4H-SiC (P63mc), vacancy of Si next to interstitial F by DFT (r2SCAN) (remark: v_Si–F_i can rearrange into a lower defect) → (0/−) acceptor level above the valence band 1.45 eV, (−/2−) double acceptor level above the valence band 2.15 eV, (2−/3−) triple acceptor level above the valence band 2.57 eV
michenerite (BiPdTe), (1 1 1)-oriented surface, outermost layer 3 Te, subsurface 3 Bi by r²SCAN+rVV10 → vacuum work function 4.98 eV
Ba4HfO6 (R-3c), (11-20)-oriented surface, outermost layer 2 Ba, subsurface 2 O, from the bulk band edges by hybrid DFT (HSE06) → EA -0.35 eV
Na3Cd2AsO6 (C2/m), Li_Cd by r²SCAN with HSE06 band edges (remark: further charges may be stable) → (0/−) acceptor level above the valence band 1.15 eV, (0/−) acceptor level below the conduction band 1.82 eV
Li3SmSb2 (P-3m1), H_i by hybrid DFT (HSE06) (remark: 4f levels left out) → (0/−) acceptor level above the valence band 0.00 eV, (0/−) acceptor level below the conduction band 0.07 eV
TeO3 (R-3c), (01-12) surface, ending in half a plane of O over O and Te by DFT (r2SCAN) → position of filled surface states above the valence band edge 1.29 eV, average surface stress (fxx + fyy)/2 (positive in tension) -0.1 N/m
PbTi3O7 (P21/m), v_Ti[0], in the titanium-rich limit, 2e position at fractional coordinates 0.69, 0.25, 0.57 by DFT (r2SCAN) → energy of formation 12.11 eV
cubic diamond (carbon), (Sn_C + Sn_C) complex by DFT (r2SCAN) (remark: Sn_C–Sn_C(+1) may not be converged; Sn_C–Sn_C(0) may not be converged) → (+/0) donor level above the valence band 1.69 eV
α-TeO2 (P41212), Sn on Te's site by r²SCAN with HSE06 band edges (remark: further charges may be stable) → spectral width of the emission at room temperature (h⁺ capture, initial q = -1) 0.63 eV
rubidium chlorochromate (P21/c), (0 0 1)-oriented surface, outermost layer O, subsurface O by DFT (r2SCAN) → position of filled surface states above the valence band edge 0.12 eV, average surface stress (fxx + fyy)/2 (positive in tension) 0.1 N/m
CrNpSe4 (P2/m) by r²SCAN+rVV10 → total magnetic moment per atom 0.00 Bohr magnetons per atom
zinc-blende gallium(III) phosphide, interstitial silver diffusion, +1 charge state by hybrid DFT (HSE06) → migration energy barrier for 3D percolation 0.40 eV
chalcopyrite magnesium germanium arsenide, (1 0 1)-oriented surface, outermost layer half a plane of As, subsurface Mg, from the bulk band edges by hybrid DFT (HSE06) → EA 3.32 eV
luzonite-type InGa3N4, N_Ga by r²SCAN with HSE06 band edges → zero-phonon line for electron capture in charge state +2 1.14 eV, Franck–Condon shift for electron capture at charge +2 0.39 eV, average phonon energy for electron capture in charge state +2 59 meV, lower limit of the Huang-Rhys parameter for electron capture at q = +2 6.6, configuration-coordinate crossing-point barrier for electron capture by the +2 charge state 0.36 eV, photoluminescence peak energy for radiative recombination of a conduction-band electron with the defect in charge state +2 0.75 eV
aluminium arsenate (P3121), (01-12)-oriented surface, outermost layer O, subsurface O, from the bulk band edges by DFT (r2SCAN) → ionization energy 8.51 eV
B2 ScAu, (1 1 1)-oriented surface, outermost layer half a plane of Au, subsurface Sc by DFT (r2SCAN) → average surface stress (fxx + fyy)/2 (positive in tension) 1.9 N/m
BaZnO2 (P3121), (0001) surface, ending in half a plane of Ba over O by DFT (r2SCAN) → average surface energy 1.03 J/m^2, position of filled surface states above the valence band edge 0.78 eV, mean tensile surface stress τ (in-plane average) 0.4 N/m
MoRu3 (Pmmn), (0 1 0)-oriented surface, outermost layer half a plane of Ru, subsurface MoRu by DFT (r2SCAN) → vacuum work function 4.37 eV
orthorhombic scandium molybdate by DFT (r2SCAN) → E above hull 0.0 meV/atom, E_coh per atom 6.14 eV per atom, crystal density 3.06 g/cc
Ca3Zr2O7 (Cmcm), (1 1 0)-oriented surface, outermost layer Ca, subsurface ZrO4, from the bulk band edges by hybrid DFT (HSE06) → EA 0.18 eV
Nb4AlC3 (P63/mmc), Al and Nb on each other's sites, charge: 0 by DFT (r2SCAN) → close anti-site pair energy 3.23 eV
Rb2NaCoF6 (Immm), (1 1 0)-oriented surface, outermost layer half a plane of Rb, subsurface F by r²SCAN+U → surface energy σ 0.49 J/m^2
Mn3NiIr4 (Pmmm), (1 1 2)-oriented surface, outermost layer Mn3NiIr4, subsurface Mn3NiIr4 by DFT (r2SCAN) → perpendicular relaxation of the outermost iridium atoms away from the slab's central plane -0.07 angstrom, perpendicular relaxation of the outermost manganese atoms away from the slab's central plane 0.07 angstrom, perpendicular relaxation of the outermost nickel atoms away from the slab's central plane -0.07 angstrom
SnSiSe3 (P21/c), Sn_Se, Wyckoff position 4e at (0.51, 0.72, 0.81) by DD-RSH-CAM (remark: further charges may be stable) → (+/0) donor level above the valence band 0.48 eV, (+/0) donor level below the conduction band 1.90 eV, (0/−) acceptor level above the valence band 1.41 eV, (0/−) acceptor level below the conduction band 0.97 eV, (−/2−) double acceptor level above the valence band 1.44 eV, (−/2−) double acceptor level below the conduction band 0.94 eV
ZrMoP (P-62m), (0001) surface, ending in Mo3P2 over Zr3P and, on the other side, ending in Zr3P over Mo3P2 by DFT (r2SCAN) → average surface energy 2.68 J/m^2, mean tensile surface stress τ (in-plane average) 2.7 N/m
LaY0.625In0.375O3 (Pnma), random mixed crystal by hybrid DFT (HSE06) → theoretical fundamental gap including spin–orbit effects 5.45 eV
Ba5Mo2O10 (Cc), (0 1 0)-oriented surface, outermost layer half a plane of Ba4O2, subsurface O, from the bulk band edges by r²SCAN+U → ionization energy 2.28 eV
YIrIn5 (P4/mmm), (1 0 0)-oriented surface, outermost layer YIrIn2, subsurface 3 In by DFT (r2SCAN) → vacuum work function 4.11 eV
Mg2HgZnSe4 (I-42m), v_Mg by r²SCAN+rVV10 with HSE06 band edges → zero-phonon line for electron capture in charge state +2 1.13 eV, Franck–Condon shift for electron capture at charge +2 0.77 eV, average phonon energy for electron capture in charge state +2 17 meV, lower limit of the Huang-Rhys parameter for electron capture at q = +2 45.5, configuration-coordinate crossing-point barrier for electron capture by the +2 charge state 0.04 eV
V0.25Rh0.75O2 (Pmma), random alloy by r²SCAN+U → mean abs. μ_spin in Rh spheres 0.22 μB, mean abs. μ_spin in V spheres 0.57 μB, mean abs. μ_spin in O spheres 0.06 μB
monoclinic hafnia, (Si_Hf + Ca_Hf) complex by DFT (r2SCAN) (remark: the host may rearrange around Ca_Hf–Si_Hf(+1); a lower state of Ca_Hf–Si_Hf(+1) may be missing; the host may rearrange around Ca_Hf–Si_Hf(0)) → (+/0) donor level above the valence band -0.07 eV
rutile stannic oxide (P42/mnm), Ge_Sn, under the most favorable growth conditions for the defect by r²SCAN with HSE06 band edges → defect formation energy at the valence band maximum (q = +2) 0.46 eV, defect formation energy at the valence band maximum (q = +1) 0.07 eV, defect formation energy at the valence band maximum (q = 0) 0.42 eV